Simulation summary

Q: What does harmonic transition-state theory on rev-vdW-DF2 give for the reaction TiHCpCl2* → TiCpCl2* + H* on Al-terminated Al3Ti(110) (remark: this method missed its lab check on barriers)?
A: The log10 of the forward rate constant in s⁻¹ (200 °C) is 7.9, the log10 of the forward rate constant in s⁻¹ (300 °C) is 8.8, the log10 of the forward rate constant in s⁻¹ (400 °C) is 9.5 and the log10 of the backward rate constant in s⁻¹ (300 °C, per site at unit coverages) is 9.9.